* Na2CaSnSTe3 (space group #8): HSE06 formation enthalpy -0.95 eV atom⁻¹
* YHgO6I (space group P312): r²SCAN+D3(BJ) formation enthalpy -1.37 eV atom⁻¹